AlN (10-10) face with all top aluminum sites singly occupied by NH2 and all top nitrogen sites singly occupied by hydrogen, Al atom (in C2H6Al; bonded to 2 C, and to 2 N of the surface) of the adsorbed product of the step N-H* + AlMe3 → N-AlMe2* + CH4, coverage 1.08 × 10¹⁴ cm⁻²; PBEsol ΔSCF on r2SCAN+rVV10 geometries (remark: its lab check passed, but had no case like this; its calibration, in a metal, may not carry over; the product may have lower forms); core-level Al 2p3/2 binding energy (from the vacuum level of the adsorbate-free surface, calibrated to one measured line) 77.03 eV
gaseous RuCpCl, name: chloro(cyclopentadienyl)ruthenium; ωB97M-V//ωB97X-D3(BJ); change in the cation's energy on relaxing from the neutral's geometry -0.17 eV
diamond cubic Si (Fd-3m), N on Si's site next to Te on Si's site, charge +1, C3v symmetry, local vibrational mode: the only one, 2-fold degenerate; HSE06 at r2SCAN's lattice; harmonic wavenumber (64-site cell, one k-point) 698 cm-1
tetragonal perovskite TiBaO3, Cr replacing Ba (Cr_Ba); DD-RSH-CAM (remark: the perfect host is probably unstable at 0 K; a further charge may be stable; this method missed its lab check); highest stable charge 3 e; lowest stable charge 0.00 e
amorphous In-Ga oxide (In:Ga = 3:1), O atom (neighbours In at 2.12 Å (which has 6 O), In at 2.17 Å (5 O), In at 2.26 Å (6 O), In at 2.27 Å (5 O); 2.76 Å from the defect) at an O vacancy (charge +2; the missing O was bonded to 2 In and 1 Ga; nearest metals In at 2.4 Å, In at 2.5 Å, Ga at 3.0 Å, In at 3.2 Å and Ga at 3.4 Å); LAK on r2SCAN geometries (remark: such values missed their lab check; a learned potential made the glass); quadrupole coupling C_Q of ¹⁷O 2.37 MHz; field-gradient asymmetry η 0.63
a-InGaZnO (In:Ga:Zn = 4:1:1), O atom (bonded to 3 In and 1 Ga; 2.83 Å from the defect) at an O vacancy (charge +2; the missing O was bonded to 3 In and 1 Zn; nearest metals In at 2.4 Å, In at 2.4 Å, In at 2.5 Å, Zn at 2.5 Å and Zn at 3.2 Å); HSE06 on r2SCAN geometries (remark: such values missed their lab check; a learned potential made the glass); quadrupole coupling C_Q of ¹⁷O -2.80 MHz
clean Cu(111), Cl atom (bonded to 3 Cu of the surface) of reacted ZnCl2 (split into ClZn (on Cu) and Cl (on Cu)), coverage 1.14 × 10¹⁴ cm⁻²; PBEsol ΔSCF on r2SCAN+rVV10 geometries (remark: not checked against measurements; other products may be lower); core-level Cl 2p3/2 binding-energy shift (relative to Cl bonded to Zn in gaseous ZnCl2, after adding the adsorbate-free surface's work function) -2.86 eV
thermal atomic layer deposition of Ir on the (111) face of iridium by successive exposures to dicarbonyl(cyclopentadienyl)iridium(I), HI and H2, doses: 10 Pa for 2 s then 100 Pa for 10 s then 100 Pa for 10 s, with 5 s purges; a mean-field microkinetic model on r2SCAN+rVV10//rev-vdW-DF2 (worse than guessing on published processes) (remark: this model missed its lab check; the precursor already loosens a ligand as it lands; the model has no sink for the precursor's carbon, so any that stays limits growth; the window has gaps); lowest temperature of the ALD window (scanned from 50 to 400 °C) 225 °C
dissociative electron capture by gaseous GaH2I to give GaHI⁻ and atomic hydrogen; r2SCAN-D4//ωB97X-D3(BJ) (remark: not checked against measurements); thermochemical threshold energy at 0 K 1.07 eV
a-InGaZnO (In:Ga:Zn = 2:1:1), O atom (bonded to 2 In and 2 Zn; 3.03 Å from the defect) at an O vacancy holding two H (charge +2; as one H on metal and a hydroxyl; the missing O was bonded to 2 In and 2 Zn; nearest metals Zn at 1.9 Å, In at 2.2 Å, In at 2.2 Å, Zn at 2.6 Å and Zn at 3.5 Å); r2SCAN meta-GGA (remark: such values missed their lab check; a learned potential made the glass); quadrupole coupling C_Q of ¹⁷O 1.23 MHz; field-gradient asymmetry η 0.37
AsH3 adsorbed on bare C54-TiSi2(001), coverage 0.64 per nm², intact; RPBE (remark: not checked against measurements; the thin slab distorts; the surface is metastable, as it has a lower form; at best metastable, as a reacted form is lower in r2SCAN+rVV10); adsorption energy (negative if bound) -0.44 eV
(101) surface of α-cristobalite SiO2 with a single-silanol density of 4.9 nm⁻², C atom (in C8H12HfNO2; bonded to 3 H and N; one of 2 alike) of the adsorbed product of the step O-Hf(C5H5)(NMe2)2* + HCOOH → O-Hf(C5H5)(NMe2)(O2CH)* + HNMe2 (earlier: HfCp(NMe2)3 binds at O-H and loses NMe2 as HNMe2), coverage 0.61 × 10¹⁴ cm⁻²; PBEsol ΔSCF on r2SCAN+rVV10 geometries (remark: its lab check passed, but had no case like this; the product may have lower forms); core-level C 1s binding energy (from the vacuum level of the adsorbate-free surface, calibrated to one measured line) 290.85 eV